We ran rev-vdW-DF2 on the band of the O-H stretch of hydrogen-bonded OH bonded to Si (mixed with the antisymmetric C-H stretch of CH3 bonded to N; C-H stretch of CH3 bonded to N; the lower in wavenumber of 2 such; one mode per cell) at the reacting site after the step O-H* + Mo(NMe2)4 → O-Mo(NMe2)3* + HNMe2 on α-cristobalite SiO2(101) with 4.9 single silanols per nm² (1.6 nm² cell) (remark: the product may have lower forms) and found that its mean length of the stretching bonds is 1.014 Å.